Within LDA, ZnGeN2 (space group I-42d) (+0.5% biaxial strain in the (001) plane) is found to have an elastic strain energy of 0.417 meV/atom and a mean in-plane normal stress in the tension-positive convention of 1.194 GPa.
cubic AlNiRuMo (space group F-43m) was studied in r²SCAN+rVV10, where its formation energy equals -0.23 eV atom⁻¹.